Computed values

According to rev-vdW-DF2, OOH on O-precovered Ir(111) (9.7 O/nm²) (1.03 nm² cell) (remark: this method missed its lab check on clean surfaces; the layer rearranges into a higher form than its reference, and a lower one may exist; the search may have missed a lower arrangement of the layer) has an energy of formation from H2O(g) and H2(g) of 3.66 eV.
At the DFT-HSE06 level, O interstitial (O_i) near the interface, m-HfO2(001) on a-SiO2 (5.1 Å into the monoclinic HfO2 from interface 2, bonded to 3 Hf + 1 O at charge +2, bonded to 3 Hf at charge -2, Fermi level at the VBM of monoclinic HfO2, against O2 molecules) (remark: one site in one model; the defect moves or rebonds away from this site; not checked against measurements) shows a formation energy, charge state 0 of 1.54 eV, a formation energy, charge state -1 of 3.65 eV and a formation energy, charge state -2 of 5.23 eV.
According to r²SCAN+rVV10//rev-vdW-DF2, Ni(cyclo[CCHCHCHCH]) adsorbed on Al-terminated NiAl(100) (remark: the same calculation in rev-vdW-DF2 missed its lab check) has an energy of formation from Ni(s), CH4(g) and H2(g) of 4.84 eV.
According to HISS, an N vacancy near the pseudomorphic Al0.5Ga0.5N/GaN(0001) interface (1.6 Å into the GaN from interface 1, the Ga face, (0001), of GaN against Al0.5Ga0.5N, at a site bonded to 4 Ga, Fermi level at the VBM of GaN, against N2 molecules) (remark: one site in one model; not checked against measurements) has a formation energy, charge state +3 of -0.68 eV, a formation energy, charge state +2 of 0.22 eV, a formation energy, charge state +1 of 1.08 eV, a formation energy, charge state 0 of 4.71 eV and a formation energy, charge state -1 of 8.39 eV.
According to r²SCAN+rVV10//rev-vdW-DF2, CH2OH on the (111) face of rhodium precovered by N,N′-dimethylacetamidinate at 2.5 per nm² (1.57 nm² cell, Me-amd: N,N'-dimethylacetamidinate) (remark: the same calculation in rev-vdW-DF2 missed its lab check on clean surfaces; the slab's lower magnetic state isn't used) has a formation energy (gas-phase references: CH4, H2O, H2) of 0.87 eV.
At the DFT-r2SCAN level, a-Y2O3/a-SiO2 interface with a nearby oxygen vacancy (4.3 Å into the amorphous SiO2 from interface 1, at a site bonded to 2 Si, Fermi level at the VBM of amorphous Y2O3, against O2 molecules) (remark: one site in one model; not checked against measurements) shows a formation energy, charge state +1 of 5.69 eV and a formation energy, charge state 0 of 5.63 eV.
According to rev-vdW-DF2, SiH on the Si-terminated (110) surface of Mo3Si precovered with 5.9 O/nm² (1.35 nm² cell) (remark: this method missed its lab check on clean surfaces) has an energy of formation from SiH4(g) and H2(g) of -0.52 eV.
At the HISS level, a substitutional fluorine impurity (F_O) in amorphous In-Ga-Zn-O of composition In:Ga:Zn = 1:4:1 (at an O site originally bonded to Ga at 1.87 Å, Ga at 2.10 Å, In at 2.18 Å, Fermi level at the conduction band minimum, against ½F2 and ½O2) (remark: a learned potential made the glass; not checked against measurements; one site in one model) shows a formation energy of the defect in the +1 charge state of -1.49 eV.
According to RPBE//rev-vdW-DF2, SiH2CH3_ad on the CoSi(100) facet terminated by both Co and Si and already bearing CO at a surface density of 3.4 nm⁻² (1.17 nm² cell) (remark: the same calculation in rev-vdW-DF2 missed its lab check on clean surfaces) has a formation energy (gas-phase references: CH4, SiH4, H2) of -0.30 eV and a shift in adsorption energy vs. the clean surface (positive if weaker) of -0.05 eV.
According to optB88-vdW//rev-vdW-DF2, Hf(N(CH3)2)3(NH2)Cp adsorbed on Hf/N-terminated HfN(100) (remark: the same calculation in rev-vdW-DF2 missed its lab check) has a formation energy (reference phases: Hf(s), CH4(g), NH3(g), H2(g)) of 4.22 eV.
According to r²SCAN+rVV10//rev-vdW-DF2, Ru(cyclo[CCHCHCHCH])* on Al/Ru-terminated RuAl(110) (remark: the same calculation in rev-vdW-DF2 missed its lab check; an adsorbate's ring lies on the surface, and has nearly left its metal; the slab's lower magnetic state isn't used) has an energy of formation from Ru(s), CH4(g) and H2(g) of 6.09 eV.
According to DFT-HSE06, a water molecule added to amorphous gallium–zinc oxide (Ga:Zn = 2:1), either intact or as two hydroxyl groups (mean over sites beside voids, Fermi level at the conduction band minimum, against water vapour) (remark: a learned potential made the glass; not checked against measurements, and a related check on crystals missed; without dispersion) has a formation energy, charge 0, as two hydroxyls of -0.72 eV and a defect formation energy in charge state 0, molecular (undissociated) form of -0.49 eV.